An O atom (bonded to 3 In and 1 Zn at 2.15 to 2.22 Å) in amorphous In-Zn oxide (In:Zn = 5:1) (defect-free, quenched sample 6) was studied in HSE06 on r2SCAN geometries (remark: such values missed their lab check; a learned potential made the glass), where its ¹⁷O QCC (C_Q) equals 1.04 MHz.
the reaction CO* → C* + O* on Si-terminated NbSi2(10-12) precovered with 11.7 O per nm² (1.53 nm² of surface per periodic cell) was studied in harmonic transition-state theory on RPBE//rev-vdW-DF2 (remark: the surface itself rearranges; the layer rearranges into a higher form than its reference, and a lower one may exist; the layer has a lower arrangement that the search missed; may include a further rebuilding of the surface), where its log10 of the rate constant of the forward reaction in s⁻¹ at 200 °C equals 4.3, its log10 of the rate constant of the forward reaction in s⁻¹ at 300 °C equals 5.6 and its log10 of the rate constant of the forward reaction in s⁻¹ at 400 °C equals 6.5.
W_6 on clean monoclinic WO3(001) was studied in r2SCAN+rVV10 (remark: this method missed its lab check; reactions weren't searched for, so a lower one may exist), where its energy of the surface-bond-breaking configuration relative to the lowest-energy intact configuration equals -0.16 eV.
Within LAK on r2SCAN geometries, an O atom (bonded to 2 In and 1 Ga; 2.86 Å from the defect) at an O vacancy holding one H (charge -1; as H on metal; the missing O was bonded to 3 In; nearest metals In at 1.9 Å, In at 2.0 Å, In at 2.4 Å, In at 3.0 Å and Ga at 3.5 Å) in a-In–Ga–Zn–O with cation ratio In:Ga:Zn = 3:2:1 (remark: such values missed their lab check; a learned potential made the glass; metals trap two of the electrons, and in HSE06 such forms are almost never as stable as charge +1) is found to have a ¹⁷O QCC (C_Q) of 3.19 MHz.
Within DFT-r2SCAN, As substituting for N paired with Ca substituting for Ga (AsN–CaGa) in wurtzite gallium nitride (space group No. 186) (defect charge of +3) (remark: such values missed their lab check, which had only other elements) is found to have an initial-state Ga 2p BE shift vs. pristine bulk (one atom at 3.6 Å from the defect center, lower-valued of 2 distinct environments there) of 1.76 eV and an initial-state Ga 2p core-level binding energy shift relative to the pristine crystal for an atom 3.6 Å from the defect center (higher value of 2 inequivalent site types at that distance) of 2.43 eV.
A Si atom (bonded to 3 H and Si) of intact adsorbed Si2H6 on bare, distorted (100) surface of cubic TaN (at a coverage of 0.65/nm²) was studied in PBEsol ΔSCF on r2SCAN+rVV10 geometries (remark: not checked against measurements; the thin slab distorts; the surface is metastable, as it has a lower form; the slab is probably too thin, so it may be 0.4 eV off; at best metastable, as a reacted form is lower), where its work-function-corrected Si 2p3/2 BE shift (adsorbate-free surface Φ added) relative to Si bonded to 3 H and Si in gas-phase Si2H6 equals -2.52 eV.
the reaction MoH2Cp2(g) + 13/2 H2(g) + NH3(g) → MoN(s) + 2 C2H2(g) + 6 CH4(g) was studied in RPBE//rev-vdW-DF2 (remark: this method missed its lab check, putting depositions too far uphill), where its reaction energy without zero-point or thermal corrections equals -3.68 eV, its Gibbs reaction energy at 200 °C, all gases at 1 bar each equals -3.18 eV, its Gibbs reaction energy at 300 °C, all gases at 1 bar each equals -3.26 eV and its Gibbs reaction energy at 400 °C, all gases at 1 bar each equals -3.31 eV.
Ar at a vacancy trap site in cubic Co (cobalt) (space group No. 225) (spin-polarized ferromagnetic, Ar occupying a vacancy with 12 nearest Co, vacancy formation energy added, Ar drawn from gaseous Ar) was studied in r2SCAN on rescaled RPBE geometries (remark: not checked against measurements; this functional tends to overestimate metals' moments), where its E_sol (no ZPE) equals 8.14 eV and its dissolution energy with RPBE zero-point correction equals 8.16 eV.
Si substituting for Hf paired with an O-site vacancy (SiHf–VO) in monoclinic hafnium oxide (space group No. 14) (on O bonded to 3 Hf at 2.08 Å on average, magnetization 0 μB per cell at charge -2 and 1 μB per cell at charge -3, not the lowest-energy form at charge -3) was studied in DD-r2SCAN (remark: a lower electronic state was found; it has rearranged away from the named sites; one charge is never the lowest (negative U); such values missed their lab check), where its optical ionization energy (vertical) for electron detrapping from charge -3 equals 1.81 eV.
N on O's site next to a vacancy of O in hexagonal La2O3 (space group P-3m1) (charge -1, at a 4-fold site of O and a 6-fold site of O, Cs symmetry, atom: the defect's N, with 4 La as neighbours) was studied in HSE06 at r2SCAN's lattice, where its Einstein wavenumber ν̃_E in the stiffest direction with the remaining atoms held fixed equals 485 1/cm.
A Mn interstitial (Mn_i) in zinc-blende Si0.5Ge0.5 (an ordered alloy, charge +2, spin 5/2, about Td symmetry, nucleus: Ge with 4 Si at 2.40 to 2.47 Å and 1 Mn at 2.83 Å, 2.83 Å from the atom with the most spin, mean of 6 alike) was studied in r2SCAN on HSE06 geometries (remark: the isotropic part lacks core polarization), where its isotropic hyperfine coupling A_iso of the ⁷³Ge nucleus equals -2.25 MHz and its anisotropic ⁷³Ge hyperfine coupling constant b (A∥ = a + 2b) equals -0.59 MHz.
Within rev-vdW-DF2, surface decomposition of AlHI* to AlI* + H* on the Al termination of Ni2Al3(10-11) is found to have a TS Al···H distance (bond cleavage) of 3.00 Å, a TS imaginary mode frequency with a frozen slab (absolute value) of 249 1/cm and a zero-point energy correction to the forward activation energy of -0.05 eV.
the gas-phase dissociation SeCl(OtBu) → SeCl + OtBu was studied in ωB97M-V//ωB97X-D3(BJ) (remark: not checked against measurements), where its bond dissociation energy D_0 equals 2.36 eV.
Within DFT-r2SCAN, an In atom (bonded to 6 O; 3.65 Å from the defect) at interstitial H (charge -1; as a hydroxyl; nearest metals Zn at 2.3 Å, Zn at 2.5 Å, In at 2.6 Å, In at 2.6 Å and In at 2.8 Å) in amorphous In-Zn oxide (In:Zn = 1:2) (remark: not checked against measurements; a learned potential made the glass; it may ionize in a larger cell; metals trap two of the electrons, and in HSE06 such forms are almost never as stable as charge +1; includes a lasting rearrangement of the glass; without the cell's charged background, about 0.2 eV higher per unit of positive charge; with the core hole its sign may differ) is found to have an In 1s XPS binding energy shift (initial-state approximation) referenced to the mean of all In sites in the defect-free film of -0.20 eV and a defect-induced initial-state shift in the In 1s binding energy of the same atom of 0.10 eV.
Within harmonic transition-state theory on rev-vdW-DF2, Me-amd release from adsorbed SiIN(C(CH3)(NCH3))(CH3) to give adsorbed Me-amd and adsorbed SiI on Ni/Si-terminated NiSi(010) (axes b < a < c) (Me-amd: N,N'-dimethylacetamidinate) (remark: this method missed its lab check on barriers; the barrier may be too low, as DFT didn't follow the whole path) is found to have a log10 of the rate constant of the forward reaction in s⁻¹ at 200 °C of 10.7, a log10 of the rate constant of the forward reaction in s⁻¹ at 300 °C of 11.0, a log10 of the rate constant of the forward reaction in s⁻¹ at 400 °C of 11.1 and a common logarithm of the rate constant of the back reaction in s⁻¹ per site, at 300 °C and unit coverages of 5.8.
Cl substituting for C paired with Ga substituting for Si (ClC–GaSi) in 4H-silicon carbide (lowest-energy configuration for each charge state) was studied in DFT-HSE06 (remark: not checked against measurements), where its lowest principal elastic dipole moment at charge 0 (positive sign: defect expands the lattice) equals 17.1 eV, its median of the three elastic dipole tensor eigenvalues for the defect with charge 0 (positive when the crystal tends to expand) equals 22.6 eV and its maximum eigenvalue of the elastic dipole tensor P_ij for q = 0 (positive = expansive) equals 27.7 eV.
The reaction N-Si(SiCl3)Cl2* + N2H4 → N-Si(SiCl3)Cl(NHNH2)* + HCl (co-reactant's ligand exchange; following N-H* + Si2Cl6 → N-Si(SiCl3)Cl2* + HCl; the grafted Si is bonded to one NH of the surface; SiCl3 = trichlorosilyl) on β-Si3N4(0001) terminated with 6.0 NH2 and 6.0 NH groups per nm² (cell cross-section 1.50 nm² parallel to the surface) was studied in transition-state theory on r2SCAN+rVV10 (remark: this method missed its lab check on barriers; a higher saddle may lie on the way; the products lie above the transition state), where its lg(k/s⁻¹), adsorbed state → TS, at 300 °C equals 6.3 and its lg(k/s⁻¹), adsorbed state → TS, at 400 °C equals 7.5.
A C atom (bonded to 3 H and N; C-N 1.47 Å; one of 5 alike) of intact adsorbed Al(NMe2)3 on bare Ir(111) surface (at a coverage of 0.98/nm²) was studied in PBEsol ΔSCF on r2SCAN+rVV10 geometries (remark: its lab check passed, but had no case like this), where its C 1s binding energy (referenced to the Fermi level, calibrated to one measured line) equals 284.91 eV.
an O vacancy near the interface of orthorhombic HfO2(100) on amorphous SiO2 (4.4 Å into the amorphous SiO2 from interface 1, at a site bonded to 2 Si) was studied in DFT-HSE06 (remark: one site in one model; not converged with the cell's size; this method missed its lab check), where its trap level E_t(+2/0) referenced to E_V of orthorhombic HfO2 equals 4.22 eV, its depth of the (+2/0) trap level below the conduction band edge of orthorhombic HfO2 equals 1.81 eV, its ε(+2/0) − E_VBM, a-SiO2 equals 4.71 eV and its (+2/0) charge transition level below the CBM of amorphous SiO2 equals 2.76 eV.
Within r2SCAN ΔSCF on HSE06 geometries, an O atom (bonded to 3 Al at 1.75 to 1.87 Å; 3.7 Å from the defect's centre; 1.7 Å into the amorphous Al2O3 from the interface) at an O vacancy (charge 0; 3.0 Å into the amorphous Al2O3 from the interface) in a stack of amorphous ZrO2 film on amorphous Al2O3 (remark: atoms' shifts narrowly missed their lab check; one small model of the interface) is found to have an E_B(O 1s, with defect) − E_B(O 1s, same atom without defect) of -0.05 eV.
Within RPBE, the Ru-doped Σ3 (112)[1-10] symmetric tilt grain boundary of fcc Rh (1.41 solutes per nm² of boundary) (remark: the same calculation in r2SCAN missed its lab check; the solute's site lies off the boundary plane) is found to have a solute segregation energy from its most stable site in bulk Rh to the most favourable segregation site (negative for exothermic segregation) of -0.02 eV.
Al substituting for Hf paired with Ti substituting for Hf (AlHf–TiHf) in ordered Hf0.5Zr0.5O2 (space group No. 7) (polar orthorhombic phase, Hf and Zr in alternate (001) planes, charge 0, spin 1/2, about C1 symmetry, nucleus: Hf with 7 O at 2.05 to 2.30 Å, 3.61 Å from the atom with the most spin) was studied in r2SCAN on HSE06 geometries (remark: a lower, rearranged state exists), where its atomic spin population (Voronoi partitioning) equals 0.000 electrons.
the cleavage of the Ti–O bond by HF in water for the Ti(OH)F2-OTi(OH)3 cluster model of TiO2 (microsolvated by 3 extra waters, 1 mol/L etchant, metal binds the entering ligand first) was studied in LC-ωPBE-D3(BJ)/SMD//B3LYP-D4 (remark: this method missed its lab check; the change with temperature is unreliable; rough, as its top isn't a saddle; the metal has fewer neighbors than in many solids, so may react far more easily than its film; the metal may hold too few waters; ωB97M-V's barriers on metals are below measured ones; forms with a further bridge, which can be much lower, were left out), where its log10 of the pseudo-first-order Eyring rate constant per bond in s⁻¹ at 80 °C and 1 mol/L etchant equals 5.4.
Within DFT-r2SCAN, Be substituting for In paired with Mg substituting for In (BeIn–MgIn) in cubic indium phosphide (space group No. 216) (charge 0, Cs symmetry, local vibrational mode: the 9th highest of 11 found about its light atoms, mostly of atoms other than the defect's Be and Mg, in a phonon gap) (remark: the defect has a further local mode, which wasn't calculated; further local modes may be missing) is found to have a mode KE fraction on one P (2.24 Å from defect Be) of 0.28, a mode KE fraction on one P (2.21 Å from defect Be) of 0.27, a kinetic energy distribution (KED) fraction for the Be atom in the defect of 0.06, a mode KE fraction on one P at 2.19 Å from defect Be (higher of 2 values) of 0.04 and a kinetic energy fraction of the mode localized on the smaller contributor of the 2 P neighbors at 2.19 Å from the defect Be of 0.03.
Within rev-vdW-DF2, the band of the rock of CH3 bonded to Si (the highest in wavenumber of 3 such; 3 modes per cell) at the reacting site after the step SiMe3(NMe2) → SiMe3* + NMe2* on bare GaAs(110) surface with no adsorbates (cell covering 1.4 square nanometres) (remark: the product may have lower forms) is found to have an intensity-weighted mean harmonic frequency of 827 1/cm.
Within DFT-r2SCAN, barium-doped HfO2, antipolar orthorhombic phase (Pbca), 6.25% of cation sites doped, 3.12% of oxygen sites vacant as compensation (lattice-matched to the polar phase's (001) plane under +2% biaxial strain, own minimum-energy orientation, cation disorder from a single Hf30Ba2O62 SQS) (remark: not checked against measurements) is found to have a film energy relative to the polar orthorhombic phase (Pca2_1) film of -35.7 meV per formula unit.
the product complex of the gas-phase protolysis TaH2(NH2)Cp2 + NH3 → TaH(NH2)2Cp2 + H2 (singlet state) was studied in ωB97X-D3(BJ), where its H–H distance (bond formed in the reaction) equals 0.77 Å and its MBO(H–H) for the bond made in the reaction equals 0.96.
A Cl interstitial (Cl_i) in hexagonal WC (tungsten carbide) (space group No. 187) (Cl on the C site with the host atom pushed off it, p(HCl) = p(H2) = 1 bar, assuming no compound formation) was studied in DFT-r2SCAN (remark: not checked against measurements; the small cell strains the interstitial, raising its energy), where its log₁₀ solubility of Cl (Cl/host atomic ratio) at 100 °C equals -134.2, its log₁₀ solubility of Cl (Cl/host atomic ratio) at 400 °C equals -76.7 and its log₁₀ solubility of Cl (Cl/host atomic ratio) at 800 °C equals -49.8.
Within r2SCAN on HSE06 geometries, Ge substituting for Al paired with Ti substituting for Al (GeAl–TiAl) in wurtzite aluminum nitride (space group No. 186) (Q = +1, S = 1/2, point group ~Cs) is found to have an integrated spin density summed over all Al sites of 0.05 electrons, an integrated spin density summed over all Ge sites of 0.02 electrons, an integrated spin density summed over all N sites of 0.09 electrons and an integrated spin density summed over all Ti sites of 0.84 electrons.
The ligand transfer Cl* + CF3COOH → CF3COO* + HCl, which hands CF3COO to a top Mg atom (originally bonded to 5 Cl) on MgCl2(10-14) slab (simulation cell with a 1.56 nm² cross-section parallel to the surface) was studied in r2SCAN+rVV10 (remark: this method missed its lab check on barriers; a lower path may exist), where its barrier height measured from the adsorbed state equals 0.63 eV, its transition-state energy vs. reactants at infinite separation equals -0.41 eV, its barrier for the reverse step, starting from the adsorbed products equals 0.08 eV and its effective barrier including desorption, defined as the largest rise from any state to a later state equals 0.94 eV.
cubic Nb (niobium) (space group No. 229) (under [111] uniaxial tensile stress) was studied in DFT-r2SCAN (remark: past the first instability in r2SCAN), where its transverse strain ε_[1-10] under an applied tensile strain of 30% equals -7.6 %, its transverse strain ε_[1-10] under an applied tensile strain of 32.5% equals -8.0 %, its transverse strain ε_[1-10] under an applied tensile strain of 35% equals -8.4 %, its transverse strain ε_[1-10] under an applied tensile strain of 36.4% equals -8.7 %, its transverse strain ε_[1-10] under an applied tensile strain of 37.5% equals -9.0 % and its transverse strain ε_[1-10] under an applied tensile strain of 40% equals -9.6 %.
Ru on Zr's site in monoclinic ZrO2 (space group P21/c) (charge 0, spin 1, about C1 symmetry, nucleus: O with 1 Ru at 1.98 Å and 2 Zr at 2.07 to 2.09 Å, 1.98 Å from the atom with the most spin) was studied in r2SCAN on HSE06 geometries, where its quadrupolar coupling constant χ of oxygen-17 equals -4.47 MHz and its atomic spin population (Voronoi partitioning) equals 0.015 electrons.